1. AuAgCl6 [P312], at 1.5 GPa: DFT-r2SCAN computed smallest valence-to-conduction band gap at the same k-point 0.280 eV
2. LaFAt2 [R3m]: r2SCAN+D3(BJ) computed smallest valence-to-conduction band gap at the same k-point 2.449 eV
3. Ag3LaGa2O6 [C2/m], +2% uniaxial strain along [100]: r2SCANh+SOC computed smallest valence-to-conduction band gap at the same k-point 2.101 eV
4. Ba2PbTe3 [P-3m1], +2% biaxial strain in the (0001) plane: WC computed smallest valence-to-conduction band gap at the same k-point 1.447 eV
5. HfZrMo4O16 [C2], at 5 GPa: DFT-HSE06 computed smallest valence-to-conduction band gap at the same k-point 4.441 eV
6. MgCd4Zn3Se8 [P3m1], on the lattice of MgCd4Zn3S8: CAM-B3LYP computed smallest valence-to-conduction band gap at the same k-point 4.662 eV
7. Cd6S2Se3Te [Cm]: DFT-PBEsol computed smallest valence-to-conduction band gap at the same k-point 0.265 eV
8. BaCaNH [P6_3mc], +2.4% uniaxial strain along [0001], other dimensions held: DFT-HSE06 computed smallest valence-to-conduction band gap at the same k-point 2.767 eV, energy relative to the unstrained structure 2.394 meV per atom, uniaxial stress (+ tensile, − compressive) 1.700 GPa
9. Al3NO7 [R3m]: GW (G0W0@HSE06) computed smallest valence-to-conduction band gap at the same k-point 6.578 eV
10. C16H10ZnN4S4 [C2]: TM computed smallest valence-to-conduction band gap at the same k-point 2.859 eV
11. CdSiN2 [I-42d], -1.2% biaxial strain in the (001) plane: DFT-HSE06 computed smallest valence-to-conduction band gap at the same k-point 3.735 eV, harmonic mean of the directional hole effective masses 0.970 m₀, energy relative to the unstrained structure 2.494 meV per atom, mean in-plane stress (negative in compression) -2.792 GPa
12. BaBi2HfO6 [R3]: DFT-HSE06 computed smallest valence-to-conduction band gap at the same k-point 4.183 eV, median energy of optical excitations 7.942 eV